DFT results

DD-r2SCANH predicts that B3N2As in I-4m2, #119 (ε = +2.25% along [110], all other strain components zero) has a calculated Eg of 1.94 eV.

MACE-MPA-0+D3(BJ) (machine-learned potential) predicts that the scandium indium sulfide ScInS2 in R-3m, #166 (remark: without LO-TO splitting) has a highest optical phonon frequency at Γ of 345 cm⁻¹.

r²SCAN predicts that BaSrCa2Sn2 in Pmn21 has a volume per atom of 36.6 A^3/atom.

PBEsol gives Hf5GeN8 in R-3m a bulk modulus B of 216 GPa.

MACE-MPA-0 (machine-learned potential) gives intermetallic SrMgPd2 in R-3m, #166 a stiffness matrix element C44 of 19.34 GPa, a Poisson's ratio from the Hill-averaged bulk and shear moduli of 0.281, a polycrystalline P-wave velocity of 3.682 km/s, a speed of sound (shear waves, polycrystal) of 2.032 km/s and a Debye temperature derived from elastic moduli of 234.6 K.

HSE06 predicts that TiHfCr4 in F-43m has a softest optical mode frequency at q = 0 (negative if unstable) of 184.2 cm⁻¹.

r²SCAN gives Zn3CdO2S2 in C2 an electron effective mass m* of 0.16 m0.

DD-RSH-CAM gives Al2BP3 in P3m1, #156 (+3% uniaxial strain parallel to [0001]) a calculated direct gap Eg,dir of 2.071 eV.

HSE06 predicts that the silver aluminum sulfide AgAlS2 in P3m1, #156 ((10-10) plane strained biaxially by +1%, remaining dimensions unchanged) has an average nearest-neighbour interatomic distance of 2.420 Å, a shortest center-to-vertex distance in the S coordination polyhedron of 2.384 Å and a longest S bond length in the first coordination shell of 2.783 Å.

SevenNet-l3i5 (machine-learned potential) predicts that Hf2CdZnMg2O8 in Imm2, #44 has a softest optical mode frequency at q = 0 (negative if unstable) of 77.07 cm⁻¹.

r²SCAN gives intermetallic AuPt3 in Pmmm, #47 (with the lattice vectors of RhPt3) a calculated Eg of 0.00 eV.

OFR2 gives the zirconium tantalum gallium carbide ZrTaGaC in P-3m1, #164 a volume per atom of 15.3 A^3/atom.